{"formula": "Ta₂V₆Pd", "sg": "Immm", "xc": "r²SCAN", "mean distance from V to its 8 nearest neighbours [Å]": 2.634}
{"formula": "TaV₅Nb", "sg": "P1̄", "xc": "r²SCAN", "mean distance from V to its 8 nearest neighbours [Å]": 2.659}
{"formula": "HfVMnSi₂", "sg": "C2/m", "xc": "r²SCAN", "mean distance from V to its 8 nearest neighbours [Å]": 2.695}
{"formula": "Ta4NbV3W4Mo4", "sg": "Amm2", "xc": "r²SCAN", "mean distance from V to its 8 nearest neighbours [Å]": 2.721}
{"formula": "Ta₆V₂Pd", "sg": "Immm", "xc": "r²SCAN", "mean distance from V to its 8 nearest neighbours [Å]": 2.746}
{"formula": "Hf6MnVN2", "sg": "Amm2", "xc": "r²SCAN", "mean distance from V to its 8 nearest neighbours [Å]": 2.846}